Calculated properties

According to r2SCAN+rVV10, the reaction O-H* + O-Hf(OtBu)3* → (O)2Hf(OtBu)2* + tBuOH (later ligand exchange; following O-H* + Hf(OtBu)4 → O-Hf(OtBu)3* + tBuOH; the grafted Hf is bonded to two O of the surface) on hydroxylated monoclinic HfO₂(1̄11) with 2.3 terminal and 2.3 bridging OH/nm² (1.31 nm² cell) (remark: may be largely strain; other bonds change too) has a length of the newly formed Hf-O bond in the product of 1.95 Å.